DFT results

According to DFT-LDA, ZrWS₄ [P-6m2, no. 187] has an E_form of -1.17 eV per atom.
According to PET-OMAD-S (machine-learned potential), Cd4Te3Se [P-43m] has a minimum optical phonon frequency ω_min at the Γ point (imaginary modes negative) of 32.16 cm-1.
According to PET-MAD-S 1.6 (machine-learned potential), AuGaTe2 [I4/mcm] (remark: doubtful: it relaxed to a cell whose proportions differ from the given one's by over 8%) has a V/N of 25.4 Å^3/atom.
According to MACE-MPA-0 (machine-learned potential), Si₃C₂Ge [P3m1, no. 156] has a c44 of 10.37 GPa.
At the DFT (PBE) level, YVCoAu [Amm2, no. 38] (10 GPa) shows a calculated bandgap of 0.00 eV.
At the PBE+D3 level, Ga₂NP [P3m1, no. 156] (remark: doubtful) shows a V/N of 15.8 Å^3/atom.
At the PBE+D3(BJ) level, InAlO₃ [R32, no. 155] ((0001) in-plane biaxial strain of -0.5%) shows an average electron effective mass of 0.27 m0.
According to PET-OMAD-S (machine-learned potential), Nb₃Mo₃C₄ [P4mm, no. 99] (5 GPa) has a V/N of 11.8 Å^3/atom.